DFT results

formula & space group & system & theory & remark & result \\
\hline
ordered Ta$_{0.25}$Nb$_{0.75}$ & Pm$\bar{3}$n, #223 & same cell size and shape as TaMo$_{3}$ & PBEsol & - & lowest optical phonon at the zone centre (negative if imaginary) 87.12 cm⁻¹ \\
CsCl-type rubidium bromide & Pm$\bar{3}$m, #221 & under uniaxial strain of +0.75% in the [110] direction & PBE & - & lowest optical phonon at the zone centre (negative if imaginary) 58.60 cm⁻¹ \\
PbAl4 & R-3m & - & LDA (VWN) & - & density of states within about 0.2 eV of the Fermi level 0.438 states/eV per atom \\
HfSi$_{2}$Ge$_{3}$ & P3m1, #156 & - & PBE & doubtful: the gap is so narrow that the bands may be inverted & hole mass (harmonic mean over directions) 0.257 m_e \\
MnHfO$_{3}$ & Pnma, #62 & - & PBE+U & - & volume 12.0 Å³ per atom \\
titanium orthosilicate & P2, #3 & - & MACE-MPA-0+D3(BJ) (machine-learned potential) & - & volume 15.0 Å³ per atom \\
AlBP$_{2}$ & P3m1, #156 & - & PBEsol & - & volume 15.8 Å³ per atom \\
Al2PSb & R3m & +0.8% biaxial strain in the (0001) plane & PBE & - & volume 25.7 Å³ per atom \\